First-principles data

Task: estimate the r2SCAN+rVV10 result for the band of the bend of OH bonded to Hf and Si (one mode per cell) at the reacting site before the step O-HfCl3* + HCOOH → O-HfCl2(O2CH)* + HCl (earlier: HfCl4 binds at O-H and loses Cl as HCl) on α-cristobalite SiO₂(101) slab bearing 4.9 single silanols (≡Si-OH) per square nanometer of surface (lateral cell size 1.6 nm²) (remark: such values missed their lab check in r2SCAN+rVV10).
Answer: ω_harm 1136 cm-1 and harmonic vibrational frequency upon H-to-D isotopic substitution 870 cm-1

Task: estimate the r2SCAN+rVV10 result for the band of the rock of NH2 bonded to Si (the lower in wavenumber of 2 such; one mode per cell) at the reacting site after the step N-H* + HfI4 → N-HfI3* + HI on (0001)-oriented β-Si₃N₄ with 6.0 NH₂ and 6.0 NH surface species per nm² (lateral cell size 1.5 nm²) (remark: such values missed their lab check in r2SCAN+rVV10; the product may have lower forms).
Answer: ω_harm 819 cm-1